Simulation summary

r²SCAN+rVV10 run on Rb2AgAsS4 (P-1) finished: magnetic moment = 0.00 μB per atom
r²SCAN+D4 run on SbOCl5 (P-1) finished: density = 2.95 g/cm³
r2SCAN run on Na2CuCdF7 (Imma) finished: volume = 13.1 Å³ per atom
HSE06 run on RbPaS3 (C2/m) finished: calculated band gap = 2.82 eV
r²SCAN+rVV10 run on O1-NiO2 (P-3m1), (0001) slab finished: semilocal ionisation energy = 8.47 eV, semilocal electron affinity = 7.21 eV
rev-vdW-DF2 run on SbSiSe3 (R-3) finished: magnetic moment = 0.00 μB per atom
r2SCAN run on Na3ScIr2O9 (P-3m1) finished: volume = 11.8 Å³ per atom
HSE06 run on RbAuSe (Pmma) finished: calculated band gap = 1.90 eV
PBE run on TiMo8Pt (P4mm) finished: density = 10.61 g/cm³, energy above competing phases = 75 meV/atom, cohesive energy = 6.24 eV/atom, states at Fermi level = 0.65 per eV per atom
r2SCAN run on RbMoS2 (R-3m) finished: largest atomic moment = 1.93 μB, magnetisation = 0.00 T
r²SCAN+rVV10 run on K2BaSrAs2 (P-6m2) finished: density = 4.03 g/cm³, cohesive energy = 3.02 eV/atom
r²SCAN+rVV10 run on Hg2ICl (P3m1) finished: formation energy = -0.43 eV per atom